DFT results

Crystal	Symmetry	System	Theory	Calculated band gap [eV]	experiment
PbMg2SeTe2	P3m1, #156	at 2 gigapascals	r2SCAN	0.82	-
Ni2CuAl5	Imm2	on the lattice of Ni2AgAl5	HSE06	0.00	-
La2GdAg	I4/mmm, #139	-	r2SCAN	0.00	-
Al3SbO7	R3m, #160	lattice fixed to that of Al3PO7	HSE06	3.71	-
C12H4Br4O2	P21/c, #14	at 4 gigapascals	mTASK	1.13	-
paraelectric LiNbO3	R-3c, #167	-	HSE06	3.98	LiNbO3 (R3c): optical gap 3.79 eV
Pt4Cu3AgSb8	P-3m1	-	PBEsol	0.00	-
Pb6SSe4Te	P3m1	+1.2% biaxial strain in the (0001) plane	N12	0.40	-
Cu2ZnHfS4	Pmn21, #31	-	HSE06	2.62	-
Pd4Cu3Sn2	C2/m, #12	biaxial ε_∥ = -1%, (100) plane	HISS	0.00	-
V2RhPd	P4/mmm	-	GW (G₀W₀@PBE)	0.00	-
Ti2Ir2Zn	P4/mbm, #127	-	r2SCAN	0.00	-